| formula | space group | case | method | remark | result | experiment |
|---|---|---|---|---|---|---|
| V2MoO8 | - | freestanding sheet | DFT-PBE | doubtful | CBM depth below vacuum 7.15 eV | - |
| Ta4SeS | - | Br substituting for S in a sheet, 1 in 4 | DFT-PBE | - | substitution energy E_sub 0.95 eV | - |
| Pb6S5Se | P2/m | V(S)^0 center (site 3 of 3), 24-atom cell | DFT-r2SCAN | - | average outward relaxation of the first-neighbor shell around the defect -0.066 angstrom; maximum host-atom displacement Δr_max 0.081 angstrom | - |
| In2Ga2AsN3 | Fmm2 | - | DFT-PBEsol | - | mixing energy relative to InGaN2 and InGaAs2 in the P-4m2 structure 157.8 meV atom⁻¹ | - |
| Al2O3 | R3m | Ge(Al) center (5-fold site), 1 in 14 | DFT-r2SCAN | doubtful | net spin magnetic moment per cell 1 Bohr magnetons | - |
| SiGe3S8 | C2 | V(S)^0 center (site 1 of 4), 24-atom cell | DFT-PBE | - | average outward relaxation of the first-neighbor shell around the defect -0.350 angstrom; maximum host-atom displacement Δr_max 0.575 angstrom | - |
| K4ICl3 | Pm-3m | V(K)^0 center (next to 6 Cl), 32-atom cell | PW91 | doubtful | net spin magnetic moment per cell 0.253 Bohr magnetons; maximum atom-resolved spin moment 0.034 Bohr magnetons | - |
| HfTi3 | - | film with its surfaces parallel to the (0001) planes, about 9 Å thick, with Al for the outermost Hf | DFT-r2SCAN | - | calculated band gap 0.00 eV | - |
| InGaS2 | R3m | sheet, 1 layer | PBEsol+D3 | doubtful | IP 6.57 eV | - |
| perovskite Ti3AlC | - | Pb(Al) center, 25% Pb | DFT (LDA) | - | electronic DOS in a window of about ±0.4 eV centered on the Fermi energy 0.813 states/eV per atom | - |
| TaN | - | film with its surfaces parallel to the (10-10) planes, about 7 Å thick | r2SCAN+SOC | - | vacuum work function 4.54 eV | - |
| ZrTiSe2S2 | Cmmm | - | DFT-PBEsol | doubtful: the cell and its end members may not have kept one structure | mixing energy relative to ZrTiS4 and ZrTiSe4 in the Cmmm structure 6.346 meV atom⁻¹ | - |
| AuCuAl2 | P2_1/m | (001) surface, 6.3 Å film | DFT (LDA) | doubtful | electronic DOS in a window of about ±0.2 eV centered on the Fermi energy 0.382 states/eV per atom | - |
| SnGeSi2O8 | P1 | Al(Si) center (site 2 of 2), 1 in 4 | DFT-PBEsol | - | substitution energy E_sub 2.70 eV | - |
| LiFeP | P4/nmm | (100) surface, 7.3 Å film | DFT-PBEsol | doubtful | average nearest-neighbor distance ⟨dNN⟩ 2.308 angstrom; film thickness measured between the outermost atomic centers 5.531 angstrom; shortest interatomic distance 2.129 angstrom | - |
| CdHg2Zn3Se6 | Cm | - | PBE+D3(BJ)+U | doubtful: the gap is so narrow that the bands may be crossed or inverted | calculated direct band gap 0.123 eV | - |
| SrGa2H2 | P-3m1 | neutral Ga vacancy, 40-atom cell | DFT (LDA) | - | electronic DOS in a window of about ±0.4 eV centered on the Fermi energy 0.101 states/eV per atom | - |
| NbSSe | P-6m2 | Ta substituting for Nb (next to 6 S), 1 in 8 | PBE+D3(BJ) | - | substitution energy E_sub -0.02 eV | - |
| AuSn4 | - | film with its surfaces parallel to the (001) planes, about 10 Å thick | optB88-vdW | - | vacuum work function 4.57 eV | - |
| NbTaC | P3m1 | (11-20) surface, 7.8 Å film | DFT-r2SCAN | - | electronic DOS in a window of about ±0.2 eV centered on the Fermi energy 0.569 states/eV per atom | - |
| NiAl4 | R-3m | - | DFT-PBE | - | ΔEf -0.19 eV atom⁻¹ | - |
| Au2InSnSb2 | R3m | (11-20) surface, 4.8 Å film | DFT-PBE | - | specific surface energy 0.34 J/m^2 | - |
| CdHg2SeTe2 | P3m1 | S(Se) center, 1 in 4 | PBE+D3 | doubtful: it includes the strain energy of another functional's geometry | substitution energy E_sub -0.05 eV | - |
| rock-salt SnTe | Fm-3m | (001) surface, 6.3 Å film | DFT-r2SCAN | - | CBM depth below vacuum 3.24 eV | SnTe (Fm-3m): electron affinity = 4.2 eV (8e+20 carriers per cm³, from Al-Al2O3-SnTe junction, tunnelling) |
| diamond-cubic Ge | Fd-3m | (111) surface, 19.5 Å film, hydrogen-capped | DFT (LDA) | - | E_surf with the bulk solid and H2 molecules as reference states 0.281 J/m^2 | - |
| Nb | I4/mmm | under +1.5% of biaxial strain in the (001) plane | r2SCAN+SOC | doubtful | electronic DOS in a window of about ±0.4 eV centered on the Fermi energy 1.299 states/eV per atom | - |
| RuAl2 | I4/mmm | Au(Ru) center, 1 in 9 | DFT (LDA) | doubtful: the moment doesn't fit the electron count, so bands are partly filled on this k-mesh | net spin magnetic moment per cell 0.524 Bohr magnetons; maximum atom-resolved spin moment 0.082 Bohr magnetons | - |
| HfSnSiGeO8 | I-4 | - | DFT (LDA) | - | calculated band gap 2.54 eV | - |
| Al3PAsSb | P3m1 | - | DFT-PBE | - | atomic volume 24.7 Å3/atom | - |
| LaB6 | Pm-3m | (111) surface, 11.9 Å film | DFT-PBEsol | - | average nearest-neighbor distance ⟨dNN⟩ 1.832 angstrom; film thickness measured between the outermost atomic centers 10.25 angstrom; shortest interatomic distance 1.615 angstrom | - |
| Pt4GeSi | C2/m | (100) surface, 10.0 Å film | DFT-PBEsol | - | average nearest-neighbor distance ⟨dNN⟩ 2.410 angstrom; film thickness measured between the outermost atomic centers 7.760 angstrom; shortest interatomic distance 2.341 angstrom | - |
| Mg | Im-3m | - | r2SCAN+D3(BJ) | - | electronic DOS in a window of about ±0.4 eV centered on the Fermi energy 0.393 states/eV per atom; modulus of rigidity (Hill average) 13.19 GPa; Hill-averaged Young's modulus 35.73 GPa; c11 42.31 GPa; c12 40.15 GPa; c44 38.94 GPa | Mg (P63/mmc): Young's modulus = 44 GPa (tensile); Mg (hcp, P63/mmc): shear modulus = 17.3 GPa (polycrystal) |